Simulation summary

At the GW (G0W0 from PBE) level, AuCu I shows a density of states within about 0.2 eV of the Fermi energy of 0.293 states/eV per atom and a Fermi velocity averaged over the Fermi surface of 10.44 10⁵ m/s. At the r2SCAN+rVV10 level, RhRu7 in P-6m2 shows a density of states within about 0.2 eV of the Fermi energy of 0.799 states/eV per atom. At the SCAN level, ZrTe (zirconium monotelluride) in P-6m2 shows a theoretical bandgap energy of 0.00 eV. At the HSE level, Br2Cs3ORb in Immm shows a formation energy from the elements of -1.53 eV atom⁻¹. According to LDA, GeN4SiZr in Imma has a theoretical minimum vertical band gap of 0.392 eV. At the GGA-PBEsol level, Ba2O6SeZn in Fm-3m (+2.4% [001] uniaxial strain, lateral dimensions fixed) shows a total energy per atom referenced to zero strain of 2.831 meV per atom and a stress along the uniaxial loading direction (positive for tension) of 3.288 GPa. According to GGA-PBEsol, Br6CsKMo in F-43m has a lowest zone-center optical phonon frequency (negative if imaginary) of 19.07 cm-1. At the PBEsol+D3(BJ) level, Mg3HgTeSe3 in Ima2 shows an average electron effective mass of 0.13 m_0.